DFT results

formula & space group & system & theory & remark & energy of formation [eV] \\
\hline
trigonal Ti6Bi2N & #164 & Bi_i (q = 0), 27-atom cell, from the pure elements & HSE & doubtful: it includes the strain energy of another functional's geometry & 4.4 \\
tetragonal BaCuCrAs2 & #119 & Cr_As (q = 0), 25-atom cell, from the pure elements & r²SCAN & - & 4.0 \\
monoclinic Si6GeSn5 & #8 & Ge_Sn (q = 0) (site 3 of 5), 36-atom cell, from the pure elements & r²SCAN & - & -0.2 \\
monoclinic Ca3Cu7Zn2 & #12 & Vac_Cu (q = 0) (6-fold site), 36-atom cell, from the pure elements & r2SCAN+D4 & doubtful: it includes the strain energy of another functional's geometry & 1.2 \\